Simulation summary

Task: estimate the r2SCAN on HSE06 geometries result for B on N's site next to Be on B's site in h-BN (P63/mmc) (at the measured lattice, charge 0, spin 1/2, about Cs symmetry, nucleus: N with 3 B at 1.44 to 1.45 Å, 3.33 Å from the atom with the most spin, mean of 2 alike).
Answer: C_Q(¹⁴N) -0.03 MHz and Voronoi spin population of the atom 0.016 electrons

Task: estimate the r2SCAN on HSE06 geometries result for Sc on Al's site next to Zr on Al's site in wurtzite AlN (P63mc) (charge -1, spin 1, about Cs symmetry, nucleus: N with 2 Al at 1.80 Å, 1 Zr at 2.09 Å and 1 Sc at 2.12 Å, 2.09 Å from the atom with the most spin) (remark: the sign means little, as η is near 1).
Answer: C_Q(¹⁴N) -0.62 MHz

Q: What does r2SCAN on HSE06 geometries give for the Ge–vacancy complex (GeGa–VN) in wurtzite GaN (charge +1, spin 1/2, about C3v symmetry, nucleus: N with 4 Ga at 1.94 to 1.96 Å, 4.56 Å from the atom with the most spin, mean of 6 alike)?
A: The C_Q(¹⁴N) is -0.06 MHz and the Voronoi spin population of the atom is 0.004 electrons.